Computed values

PBEsol predicts that monoclinic PbSn3P4O16 (P2_1, No. 4) has a modulus of rigidity (G) of 38 GPa and a Young's modulus E of 92 GPa.

r2SCAN+rVV10 gives trigonal CuNi2CoTe8 (copper nickel cobalt telluride) (P-3m1, No. 164) a modulus of rigidity (G) of 26 GPa and a Young's modulus E of 68 GPa.

r2SCAN+rVV10 gives rhombohedral PbLu6Bi9Te24 (lead lutetium bismuth telluride) (R3m, No. 160) a modulus of rigidity (G) of 17 GPa and a Young's modulus E of 44 GPa.

r2SCAN+rVV10 gives orthorhombic ZrNa2RbCsO4 (Ima2, No. 46) a modulus of rigidity (G) of 11 GPa and a Young's modulus E of 31 GPa.

r2SCAN+U predicts that monoclinic GaNi3Bi7SiO24 (P2/c, No. 13) has a modulus of rigidity (G) of 72 GPa and a Young's modulus E of 187 GPa.

PBEsol predicts that tetragonal Li17Mg18Ni4 intermetallic (I4/mmm, No. 139) has a modulus of rigidity (G) of 16 GPa and a Young's modulus E of 39 GPa.

r2SCAN+rVV10 predicts that Sc3As2S (Immm) has a modulus of rigidity (G) of 68 GPa and a Young's modulus E of 166 GPa.

r2SCAN+rVV10 predicts that monoclinic La4GaTe3 (lanthanum gallium telluride) (P2/c, No. 13) has a modulus of rigidity (G) of 30 GPa and a Young's modulus E of 75 GPa.

r²SCAN gives orthorhombic Sr2HfO4 (strontium hafnium oxide) (Pbca, No. 61) a modulus of rigidity (G) of 58 GPa and a Young's modulus E of 152 GPa.

r²SCAN gives trigonal Zr2TaC3 (zirconium tantalum carbide) (P-3m1, No. 164) a modulus of rigidity (G) of 200 GPa and a Young's modulus E of 479 GPa.

r2SCAN+rVV10 predicts that LiHg2InS4 (I-4) has a modulus of rigidity (G) of 16 GPa and a Young's modulus E of 42 GPa.

r²SCAN predicts that monoclinic Ag3RhF6 (silver rhodium fluoride) (C2/m, No. 12) has a modulus of rigidity (G) of 11 GPa and a Young's modulus E of 32 GPa.

r²SCAN gives tetragonal ZnCu2SiSe4 (P-42_1m, No. 113) a modulus of rigidity (G) of 31 GPa and a Young's modulus E of 80 GPa.

r²SCAN predicts that trigonal Ba23HgSb8B8O24 (P3m1, No. 156) has a modulus of rigidity (G) of 24 GPa and a Young's modulus E of 61 GPa.

r2SCAN+rVV10 gives K2Pb2O3 (I213) a modulus of rigidity (G) of 17 GPa and a Young's modulus E of 43 GPa.

r²SCAN predicts that tetragonal MnTi4O10 (manganese titanium oxide) (I4_1/a, No. 88) has a modulus of rigidity (G) of 70 GPa and a Young's modulus E of 187 GPa.

r²SCAN predicts that tetragonal Ba5O4 (barium oxide) (I4/m, No. 87) has a modulus of rigidity (G) of 28 GPa and a Young's modulus E of 72 GPa.

r²SCAN predicts that monoclinic YCF (C2/m, No. 12) has a modulus of rigidity (G) of 37 GPa and a Young's modulus E of 96 GPa.

r²SCAN gives LuYO2 (R-3m) a modulus of rigidity (G) of 57 GPa and a Young's modulus E of 146 GPa.

r²SCAN predicts that tetragonal FeGaN2 (iron gallium nitride) (I-42d, No. 122) has a modulus of rigidity (G) of 80 GPa and a Young's modulus E of 210 GPa.

r2SCAN+rVV10 predicts that SiO2 (P-1) has a modulus of rigidity (G) of 19 GPa and a Young's modulus E of 41 GPa. As measured, SiO2 (amorphous) has a Young's modulus of 70 GPa (bulk). As measured, SiO2 (amorphous, fused quartz) has a shear modulus of 31.2 GPa (298 K).

r2SCAN+U gives Mn3(AsO4)2 (P21/c) a modulus of rigidity (G) of 33 GPa and a Young's modulus E of 88 GPa.

LDA predicts that orthorhombic Zr2IrAu2Zn intermetallic (Amm2, No. 38) has a modulus of rigidity (G) of 60 GPa and a Young's modulus E of 162 GPa.

r2SCAN+rVV10 gives orthorhombic NaPtGa2 intermetallic (Pnma, No. 62) a modulus of rigidity (G) of 34 GPa and a Young's modulus E of 91 GPa.

r²SCAN predicts that TiVCN (P4/nmm) has a modulus of rigidity (G) of 206 GPa and a Young's modulus E of 498 GPa.

r²SCAN predicts that Mg2ZnN2 (I4/mmm) has a modulus of rigidity (G) of 31 GPa and a Young's modulus E of 84 GPa.

r²SCAN gives monoclinic HfGe (hafnium germanide) (P2_1/m, No. 11) a modulus of rigidity (G) of 68 GPa and a Young's modulus E of 175 GPa.

r²SCAN predicts that hexagonal Ta7MoN8 (tantalum molybdenum nitride) (P-6m2, No. 187) has a modulus of rigidity (G) of 253 GPa and a Young's modulus E of 615 GPa.

r²SCAN predicts that orthorhombic Al2Fe4TaTiH (Pmmm, No. 47) has a modulus of rigidity (G) of 149 GPa and a Young's modulus E of 365 GPa.

r2SCAN+rVV10 gives orthorhombic ordered AlSb0.75As0.25 (Pmn2_1, No. 31) a modulus of rigidity (G) of 34 GPa and a Young's modulus E of 86 GPa.

r²SCAN predicts that orthorhombic Ru7IrO16 (ruthenium iridium oxide) (Immm, No. 71) has a modulus of rigidity (G) of 108 GPa and a Young's modulus E of 286 GPa.

r²SCAN gives rhombohedral Ti4C3N (R-3m, No. 166) a modulus of rigidity (G) of 210 GPa and a Young's modulus E of 502 GPa.